We ran PBE+D3(BJ) on an atomically thin sheet of HfNI in R-3m (2L) and found that its ionisation energy is 4.96 eV.

We ran HSE06@PBE on the Vac(S)^0 defect (site 5 of 5) in Mg2Zn3S5 in Cm (30-site supercell) and found that its theoretical largest gap near EF is 2.524 eV and its theoretical E_LUMO − E_HOMO is 2.524 eV.

We ran GGA-PBE on a neutral F interstitial in WO3 in Pm-3m (32-atom cell) and found that its maximum displacement of a host atom from its unrelaxed position is 0.029 Å.

When the (11-20) surface of Ti4C3N in R-3m (4.5 Å film) is calculated with GGA-PBEsol, the average nearest-neighbour interatomic distance is 2.086 Å, the slab thickness d between the centres of the outermost atoms is 3.082 Å and the minimum distance between any two atoms is 2.034 Å.

We ran PBE+D3(BJ) on NbMoSe4 in Pmma and found that its unit-cell edge length a is 12.50 Å, its lattice constant b is 3.351 Å, its c-axis lattice parameter is 5.807 Å, its density is 6.891 g cm⁻³, its average nearest-neighbour interatomic distance is 2.549 Å and its mean layer spacing is 6.250 Å.

We ran PET-OMat-S (machine-learned potential) on Pt2Pd3 in C2/m and found that its mean atomic volume is 15.4 Å³/atom.

We ran LDA on the Bi(Pt) defect in SnPtSe4 in P-3m1 (substituted fraction x = 1/4) and found that its DOS near EF (about ±0.4 eV) is 0.318 states/eV per atom.

When ZrTi2N3 in P-3m1 is calculated with LDA (VWN), the DOS near EF (about ±0.4 eV) is 0.389 states/eV per atom.